compound, space group, case, theory, calculated widest DOS gap near the Fermi level EF [eV], calculated HOMO-LUMO energy gap ΔEHL [eV], measured
CZSiS (Cu2ZnSiS4), Pmn21, "substitutional Sc impurity at the Zn site, 1 in 4", r2SCAN+rVV10, 1.453, 0.242, "undoped Cu2ZnSiS4 (wurtz-stannite, Pmn21): band gap = 2.99 eV (indirect, E perpendicular to c, extrapolated to 0 K)"
CdGa4O7, C2/c, "neutral O self-interstitial, 24-atom cell", GW (G₀W₀@HSE06), 4.647, 4.647, -